Calculations on PdIr₂Y₄(0001) (R-3m) (15.6 Å thick layer) with rMS-RPBEl yield a work function Φ of 2.3 eV.
Calculations on TlSe-type In₀.₅Ga₀.₅Te(100) (4.1 Å thick layer) with HISS yield a calculated E_gap of 1.0 eV.
With r2SCAN+D3(BJ), we obtain for a free-standing 2D crystal of ordered W₀.₆Mo₀.₄S₂ (Cm) (2-layer) (remark: doubtful) a valence band maximum below the vacuum level of 5.5 eV.
Calculations on Ag₂GeTe₃ (Cmc2₁) with DFT-r2SCAN (remark: doubtful: the gap is so narrow that the bands may be inverted) yield a hole effective mass m_h* harmonically averaged over directions of 0.267 m₀.
Calculations on SnIn₂ZnSb₄(100) (I-42m) (12.8 Å thick layer) with DFT (LDA) yield a conduction band minimum below the vacuum level of 4.5 eV.
Calculations on a neutral B vacancy in BaYB12 (Fm-3m) (56-atom cell, from the pure elements) with DFT-HSE06 (remark: doubtful: it includes the strain energy of another functional's geometry) yield a formation enthalpy of 4.2 eV.
With MACE-MPA-0 (machine-learned potential), we obtain for a neutral Sc-site vacancy (VSc) (6-fold site) in Fe₄Sc₃Ge₂Si₂ (Immm) (supercell size: 33 atoms, reference: pure elements) (remark: not the ground state) a formation enthalpy of 3.3 eV.
Calculations on CrMoW(11-20) (P3m1) (6.5 Å thick layer) with DFT-PBEsol yield a work function Φ of 4.9 eV.
Calculations on ordered RuGe₀.₅Si₀.₅ (Fm-3m) with PET-OMat-S (machine-learned potential) yield a wavenumber of the lowest-lying optical phonon at the Brillouin zone centre (negative if imaginary) of 183.0 cm-1.
Calculations on Ag substituting for Pt (AgPt) (site 2 of 2) in Pt₂IrLa₃ (C2/m) (1 of 12 replaced) with PET-OMat-S (machine-learned potential) yield a substitution energy E_sub of 2.0 eV.
With DFT-PBEsol, we obtain for NiFeCaAs₂ (I-4m2) (remark: not the ground state) an enthalpy of formation of -0.6 eV atom⁻¹.
Calculations on Bi₃Sb₃O₃AsS₅ (Cm) (distant pair) with rVV10 yield a calculated maximum gap around the Fermi energy of 0.234 eV and a calculated energy of the lowest unoccupied state relative to the highest occupied state of 0.000 eV.
With DFT-PBEsol, we obtain for a (110) film of InMnI3 (about 8 Å thick (on the ordered crystal's own axes), with Br for the outermost I) a conduction band minimum below the vacuum level of 4.4 eV.
With DFT-r2SCAN, we obtain for Bi₂Ti(101) (I4/mcm) (11.2 Å thick layer) a calculated E_gap of 0.0 eV.
With r2SCAN+D3(BJ), we obtain for a sheet of Hf2SnS6 (P-31m) (1 layer) a conduction band minimum below the vacuum level of 5.8 eV.
With DFT-HSE06, we obtain for the (11-20) surface of PdAuNiSn2 (P3m1) (8.7 Å film) (remark: doubtful) an average DOS within approximately ±0.2 eV of the Fermi level of 0.306 states/eV per atom.
Calculations on Ni₂ScGe₂ (I4/mmm) with DFT-PBEsol yield a mean atomic volume of 15 Å3/atom.
With MS-B86bl, we obtain for AlAu₄(010) (Cmmm) (9.7 Å thick layer) an average DOS within approximately ±0.2 eV of the Fermi level of 0.324 states/eV per atom.
With DFT-r2SCAN, we obtain for α-Bi₂Rh(010) (6.8 Å thick layer) a conduction band minimum below the vacuum level of 4.1 eV.
With DFT (LDA), we obtain for SnPb₃S₄(010) (P2₁/m) (10.3 Å thick layer) (remark: doubtful: it includes the strain energy of another functional's geometry) a γ_surf of 0.5 J m⁻².
Calculations on a neutral In antisite on the Mg site (InMg) (9-fold site) in In₂Mg₅Sr (Immm) (24-atom host supercell) with mBEEF yield an average DOS within approximately ±0.4 eV of the Fermi level of 0.352 states/eV per atom.
With BEEF-vdW, we obtain for Zr substituting for La (ZrLa) in SnFeLa₂O₆ (R-3) (1 of 6 replaced) (remark: not the ground state) a total spin magnetic moment of the cell of 13 Bohr magnetons and a highest spin magnetic moment among all atomic sites of 3.879 Bohr magnetons.
Calculations on a neutral Ni-site vacancy (VNi) (next to 6 Cu, 2 Ga and 4 Ni) in GaCu₂Ni₃ (Cmmm) (36-atom host supercell) with DFT-r2SCAN yield an average DOS within approximately ±0.4 eV of the Fermi level of 0.659 states/eV per atom.
With DD-RSH-CAM, we obtain for Cu substituting for Zn (CuZn) (site 3 of 3) in Ga₂Zn₃CdAg₂S₈ (P1) (1 of 6 replaced) a calculated energy of the lowest unoccupied state relative to the highest occupied state of 3.227 eV, a total spin magnetic moment of the cell of 1 Bohr magnetons and a highest spin magnetic moment among all atomic sites of 0.851 Bohr magnetons.